According to r2SCAN+rVV10, monoclinic NaSb2 in C2/m, monoclinic has a formation enthalpy of -0.28 eV per atom.